Simulation summary

We ran hybrid DFT (HSE06) on Ge at the As position in BaMn2PAs [I4mm, #107] (substitution level 1/5) and found that its total magnetization of the cell is 41.7 Bohr magnetons and its maximum local spin moment is 4.008 Bohr magnetons. When Mn at the Al position in GaAlNP [Pmn2_1, #31] (x_Mn = 25%) is calculated with DFT (r2SCAN), the total magnetization of the cell is 4 Bohr magnetons and the maximum local spin moment is 3.411 Bohr magnetons. We ran PBEsol+SOC on Co at the Si position in reidite (ZrSiO4) [I4_1/a, #88] (substitution level 1/4) and found that its total magnetization of the cell is 4.963 Bohr magnetons, its maximum local spin moment is 3.012 Bohr magnetons and its maximum absolute m_orb over all atomic sites is 0.039 Bohr magnetons. When Ge substituting for Mo in 3R-MoS2 [R3m] (1 in 16) is calculated with HSE06+D3(BJ) (remark: doubtful), the total magnetization of the cell is 2 Bohr magnetons. When a neutral vacancy on the Na sublattice (site 1 of 2) in RbK3Na2As2 [P3m1, #156] (32-atom host supercell) is calculated with r²SCAN+rVV10, the total magnetization of the cell is 1 Bohr magnetons and the maximum local spin moment is 0.234 Bohr magnetons. When neutral interstitial H in NaMnBi [P4/nmm, #129] (24-atom host supercell) is calculated with DFT (LDA) (remark: doubtful), the total magnetization of the cell is 0.069 Bohr magnetons and the maximum local spin moment is 3.500 Bohr magnetons. When a neutral Hg vacancy (site 2 of 2) in MgCd2Hg2S5 [Imm2] (30-atom cell) is calculated with GAM (remark: doubtful: the moment doesn't fit the electron count, so bands are partly filled on this k-mesh), the total magnetization of the cell is 1.686 Bohr magnetons and the maximum local spin moment is 0.191 Bohr magnetons. When N at the O position (3-fold site) in NaLa2C3O9F [P-6m2, #187] (substitution level 1/27) is calculated with DFT-PBEsol, the total magnetization of the cell is 1 Bohr magnetons and the maximum local spin moment is 0.396 Bohr magnetons. When the neutral La self-interstitial in LaHCl2 [R3m, #160] (28-atom host supercell) is calculated with rVV10, the total magnetization of the cell is 3 Bohr magnetons and the maximum local spin moment is 0.430 Bohr magnetons. When Co at the Mo position in La2MoO6 [I4_1/acd, #142] (substitution level 1/4) is calculated with BEEF-vdW, the total magnetization of the cell is 1.002 Bohr magnetons and the maximum local spin moment is 0.471 Bohr magnetons. When N at the O position (site 8 of 8) in Al2TaNbO8 [Cm, #8] (x_N = 12.5%) is calculated with DFT-PBEsol, the total magnetization of the cell is 1 Bohr magnetons and the maximum local spin moment is 0.516 Bohr magnetons. When a neutral vacancy on the Al sublattice (next to 1 N) in Ga4Al3N3P4 [Cm, #8] (42-atom host supercell) is calculated with DFT (r2SCAN) (remark: doubtful), the total magnetization of the cell is 0.156 Bohr magnetons and the maximum local spin moment is 0.032 Bohr magnetons. When Sb at the Se position (site 2 of 4) in InGa3Se4 [Pmm2, #25] (substitution level 1/16) is calculated with r²SCAN+rVV10 (remark: doubtful), the total magnetization of the cell is 0.188 Bohr magnetons and the maximum local spin moment is 0.052 Bohr magnetons. When Mn substituting for Ta in TaP [I41md] (1 in 18) is calculated with optB88-vdW, the total magnetization of the cell is 1.948 Bohr magnetons and the maximum local spin moment is 2.335 Bohr magnetons. When a neutral K vacancy (4-fold site) in K6Fe2O5 [Cm] (26-atom cell) is calculated with TPSS, the total magnetization of the cell is 1 Bohr magnetons and the maximum local spin moment is 3.316 Bohr magnetons. When W at the Cr position (site 3 of 3) in Ba5Cr5O14 [P-3m1, #164] (substitution level 1/5) is calculated with DFT (r2SCAN) (remark: not the ground state), the total magnetization of the cell is 10 Bohr magnetons and the maximum local spin moment is 2.532 Bohr magnetons.